According to r²SCAN+rVV10, Rb2FeH4 in I4/mmm has a DOS within ~0.4 eV of EF of 0.508 states/eV per atom, a spin polarization near EF of -94.51 % and a largest atomic spin magnetic moment of 2.104 μB.
According to PBEsol, the point defect Pd_Fe in L10 NiFe (25% Pd doping) has a cell parameter a of 2.522 Å, a cell length c of 3.562 Å, an average distance from the impurity site to the 12 nearest atoms of 2.521 Å and a change in average atomic volume of 5.116 %.
At the MACE-MPA-0 (machine-learned potential) level, the (111) facet of Hf6Zr2N in Fm-3m, #225 (10.3 Å thin film) shows a specific surface energy of 1.5 J m-2.
According to rVV10, NbV3O10 in Pm, #6 has a directional harmonic mean hole mass ⟨1/mh*⟩⁻¹ of 2.154 m0, a shear modulus (VRH average) of 40.63 GPa, a Young's modulus (Voigt–Reuss–Hill average) of 107.2 GPa, a frequency of the highest optical mode at Γ in the computed cell of 965.6 cm-1, a Poisson's ratio (Hill) of 0.319 and a longitudinal sound speed in the polycrystalline material of 6.441 km s⁻¹.
At the PET-OMat-S (machine-learned potential) level, Ti4Mo3 in C2/m, #12 shows a B0 of 154 GPa.
At the r²SCAN+rVV10 level, a substitutional aluminum impurity at the bismuth site (site 2 of 2) in bismuth selenide (Bi3Se4) in R-3m (on 1 of 12 sublattice sites) shows a DOS within ~0.4 eV of EF of 0.409 states/eV per atom.
At the HISS level, La3AuGa3Ge2 in P-62m, #189 shows a computed electronic band gap of 0.0 eV.
According to r²SCAN, a neutral S vacancy (site 2 of 3) in a sheet of Hf2PtS3Se3 (27-atom cell) has an E_vac − E_CBM of 5.6 eV.
According to r²SCAN+D3(BJ)-ATM, CdSnAsSb in Cc, #9 has an atomic volume of 31 A^3/atom.
At the MACE-MPA-0 (machine-learned potential) level, the (001) facet of TiCoGa2 in Cmcm, #63 (6.2 Å thin film) shows a specific surface energy of 1.7 J m-2.
According to r²SCAN, Y4Pd3Cu in Pmm2, #25 has a DOS within ~0.4 eV of EF of 0.647 states/eV per atom.
According to r²SCAN, the (11-20) facet of La2RhAs2 in P6_3/mmc, #194 (4.2 Å thin film) has a DOS within ~0.2 eV of EF of 0.736 states/eV per atom.
According to r²SCAN+rVV10, a 2D sheet of SnS (tin monosulfide) in Cmc2_1, #36 (thickness of 2 layers) has a cleaving energy of 0.5 J m-2.
At the PBEsol level, the (100) facet of InAu3Sn in Pmmn, #59 (5.5 Å thin film) shows a specific surface energy of 0.7 J m-2.
At the PBEsol level, Ca2ZrSnS6 in P2_1/c, #14 (remark: without LO-TO splitting) shows an ω_max(Γ) of 364 cm-1.
At the PET-OMAD-S (machine-learned potential) level, MgHg4STe4 in I-4m2, #119 shows a formation energy from the elements of -0.3 eV/atom.
According to r²SCAN, Si substituting for In in MgInGaO4 in Imma (1 in 4) has a cell parameter a of 5.979 Å, a unit-cell edge length b of 6.105 Å, a cell length c of 8.413 Å, an average distance from the impurity site to the 6 nearest atoms of 1.839 Å and a change in average atomic volume of -3.172 %.
According to HSE06, the point defect Ga_Ge (site 2 of 2) in HfGe3O8 in C2/m, #12 (1-in-9 replacement) (remark: doubtful: a missing or small moment may come from starting with too little spin, or none) has a computed largest Eg near the Fermi energy of 3.862 eV and a computed energy gap between occupied and unoccupied states of 0.000 eV.
At the optB86b-vdW level, the point defect Cu_Ni (next to 1 Ge, 3 Ni, 6 Ru and 4 Si) in Ru2Ni5Ge2Si2 in P3m1, #156 (1-in-15 replacement) (remark: doubtful: it includes the strain energy of another functional's geometry) shows a substitution energy E_sub of 0.7 eV.
At the r²SCAN+rVV10 level, VAl2Cl8 in C2/c, #15 shows a largest atomic spin magnetic moment of 2.605 μB.
According to r²SCAN, the (001) facet of In2BiTe in Cmcm, #63 (6.1 Å thin film) (remark: doubtful) has a DOS within ~0.2 eV of EF of 0.367 states/eV per atom.
According to AM05, the neutral point defect V_Y in YScInN3 in P4/nmm, #129 (48-atom host supercell, chemical potentials taken from the elemental phases) (remark: doubtful: it includes the strain energy of another functional's geometry) has a formation energy of 8.9 eV.
At the PBEsol level, the (110) facet of Rb2HgO2 in I4/mmm, #139 (11.6 Å thin film) shows an ionization potential (IP) of 3.9 eV.
According to r²SCAN, the (010) facet of Au4Cu5Zn in C2/m, #12 (3.9 Å thin film) has a specific surface energy of 1.3 J m-2.